HSE06 on r2SCAN geometries predicts that an O atom (bonded to 2 Ga and 1 Zn; 2.44 Å from the defect) at an O vacancy holding one H (charge -1; as H on metal; the missing O was bonded to 2 In and 2 Zn; nearest metals In at 1.7 Å, Zn at 1.8 Å, In at 2.1 Å, Zn at 2.3 Å and Ga at 3.4 Å) in amorphous InGaZnO4 of low density (5.24 g/cm³) (remark: such values missed their lab check; a learned potential made the glass; it may ionize in a larger cell; metals trap two of the electrons, and in HSE06 such forms are almost never as stable as charge +1) has a quadrupole coupling C_Q of ¹⁷O of 6.19 MHz.